First-principles data

| formula | space group | case | theory | remark | electron effective mass [electron masses] |
|---|---|---|---|---|---|
| Ag6AsPO8 | R3, no. 146 | -3% biaxial strain in the (10-10) plane | r2SCAN | doubtful: the cells may differ in a second way, such as a distortion that only some of them made, so their differences needn't come from the stated change | 0.42 |
| high-pressure clinoenstatite (magnesium metasilicate) | - | +1.8% shear strain between [001] and [010] | TASK | - | 0.46 |